Compound  Functional  Result
reaction between F3Si-OCH3 and two molecules of HF  OrbMol (a learned potential, on PBE0 structures)  activation barrier -0.023 eV; energy of products relative to reactants -0.224 eV
Al substituting for Si in plane 3 (site 1, 4 Si neighbors) at the a-Ti0.50Si0.50/Si interface, sample 14  r2SCAN (VASP, relaxed)  segregation energy relative to the bulk -1.43 eV; change in electron barrier height (ΔΦB,n) 0.418 eV; dopant-induced volume change ΔV 6.10 Å3
GaH + H3Sn–OH insertion reaction  CCSD(T) (Psi4, jul-cc-pV(D+d)Z)  insertion barrier height -23.38 kJ mol⁻¹; ΔE of reaction -146.06 kJ mol⁻¹
Σ11(113) grain boundary in copper with boron replacing the host atom at the most spacious site  PET-MAD (a learned potential)  segregation energy normalised per defect -0.838 eV; EGB -0.924 J m-2; excess volume 0.455 Å
the insertion of Si(OH)2 into H3Si-SiH3  OrbMol (a learned potential, on PBE0 structures)  insertion barrier height 118.72 kJ mol⁻¹; ΔE of reaction -90.44 kJ mol⁻¹; singlet–triplet separation of the inserting reagent 295.50 kJ mol⁻¹
oxygen on Sc(0001) at -2% strain  r2SCAN (our DFT code, four layers)  adsorption energy of atomic oxygen at 1/4 monolayer coverage -6.74 eV; work function shift at 1/4 ML coverage -0.07 eV; perpendicular O–substrate stretch at θ = 1/4 ML 313 1/cm
Ge diffusion hop along the Si⁰–C–CH2 pathway, with C on the Si¹⁺ site and CH2 on the O site, in Si(110)/SiO2 interface model A at a strain of +1.4% (entry 46: Si–Si = 2.36 Å, ∠Si–O–Si = 146°)  r2SCAN (VASP, on a learned potential's structure, mesh: 2, spin orbit: False)  total-energy change for the migration step -0.523 eV; Em 1.68 eV
atomic oxygen on the Ir(111) surface  BEEF-vdW (VASP, free layers: 2, layers: 4)  adsorption energy of atomic oxygen at 1/4 monolayer coverage -1.50 eV; perpendicular O–substrate stretch at θ = 1/4 ML 464 1/cm